Formula, Space group, Functional, G-modulus [GPa], Young's modulus [GPa]
monoclinic copper niobium oxide (CuNbO3), "C2/c, No. 15", r2SCAN, 24, 65
Ca3Pd3(BO3)4, I-43d, r2SCAN+rVV10, 28, 74
hexagonal lithium protactinium oxide (LiPa3O8), "P-6, No. 174", r2SCAN, 42, 117
Ta3Sb, Pm-3n, r2SCAN, 92, 238
hexagonal Y-Zr-Au-Bi compound Y3Zr3AuBi2, "P-62m, No. 189", r2SCAN, 43, 109
cubic cobalt nickel beryllium silicide (Co3NiBe2Si2), "Pn-3m, No. 224", r2SCAN, 125, 314
trigonal rubidium hafnium nitride (RbHf9N10), "P-3m1, No. 164", r2SCAN, 133, 332
CoNiSi, Pnma, r2SCAN, 94, 246
monoclinic La6O8(O2), "C2/m, No. 12", r2SCAN, 40, 108
hexagonal ruthenium boride (Ru14B9), "P63/mmc, No. 194", r2SCAN, 188, 472
tetragonal nickel palladium indium arsenide (NiPd4InAs), "P4/mmm, No. 123", r2SCAN, 57, 153
orthorhombic lithium mercury aluminum sulfide (Li2HgAl2S5), "C2221, No. 20", r2SCAN, 23, 60
monoclinic beryllium zirconium tantalum nitride (BeZrTa2N4), "P2/m, No. 10", r2SCAN, 146, 368
cubic Ca3FeAlSi3O12, "Ia-3, No. 206", r2SCAN+U, 98, 244
La3Ti20N30, P2/m, r2SCAN, 81, 208
Co2B, I4/mcm, r2SCAN, 134, 346
orthorhombic cobalt zirconium oxide (Co2ZrO6), "Pbcn, No. 60", r2SCAN, 126, 321
rhombohedral Fe8Sb2O15, "R32, No. 155", r2SCAN+U, 31, 76
orthorhombic cesium potassium indium fluoride (CsKIn2F6), "Pmn21, No. 31", r2SCAN+rVV10, 15, 39
rhombohedral B3C17, "R-3, No. 148", r2SCAN, 349, 787
tetragonal potassium tungsten oxide (K4W3O10), "I4/mmm, No. 139", r2SCAN, 75, 189
triclinic cesium potassium tin chloride (CsK3Sn2Cl8), "P1, No. 1", r2SCAN+rVV10, 7, 18
tetragonal barium gallium selenide (BaGa2Se4), "I422, No. 97", r2SCAN+rVV10, 20, 49
rhombohedral rubidium hafnium titanium nitride (RbHf3TiN5), "R3m, No. 160", PBEsol, 108, 269
monoclinic Fe3O2(BO3), "P2/m, No. 10", r2SCAN+U, 62, 167
rhombohedral nickel platinum oxide (NiPtO3), "R3c, No. 161", r2SCAN+U, 97, 254
Na3Li(C2O4)2, P1, r2SCAN, 20, 50
Ca6CoFe(SeO3)8, I-4, r2SCAN+U, 13, 37
hexagonal potassium scandium zirconium oxide (KSc9Zr4O2), "P-6m2, No. 187", r2SCAN, 43, 108
rhombohedral WTeO6, "R-3, No. 148", r2SCAN+U+rVV10, 112, 236
trigonal nickel copper arsenide (NiCuAs2), "P-3m1, No. 164", r2SCAN, 40, 108
cubic cesium vanadium nitride (CsVN2), "Fd-3m, No. 227", r2SCAN, 50, 132